DFT results

| Crystal | Space group | Method | EFG tensor eigenvalue V$_{zz}$ for La [×10²¹ V/m²] | Lanthanum electric field gradient (EFG) asymmetry parameter | Magnitude of the La quadrupole coupling constant [MHz] | Maximum lanthanum nuclear quadrupole resonance (NQR) frequency [MHz] | EFG tensor eigenvalue V$_{zz}$ for Y [×10²¹ V/m²] | Yttrium electric field gradient (EFG) asymmetry parameter |
|---|---|---|---|---|---|---|---|---|
| tetragonal LaY$_2$Pd$_2$ | P4/mbm, no. 127 | r²SCAN | 5.21 | 0.00 | 26.0 | 5.56 | 7.72 | 0.27 |